Within HSE06 on r²SCAN geometries, an O atom (bonded to 2 In and 2 Zn; 3.11 Å from the defect) at an O vacancy holding two H (charge 0; as two H on metals; the missing O was bonded to 3 In and 1 Zn; nearest metals Zn at 1.9 Å, In at 2.2 Å, In at 2.2 Å, In at 2.3 Å and Zn at 3.0 Å) in amorphous InGaZnO4 (remark: such values missed their lab check; a learned potential made the glass; the sign means little, as η is near 1) is found to have a C_Q (e²qQ/h) of ¹⁷O of -1.93 MHz.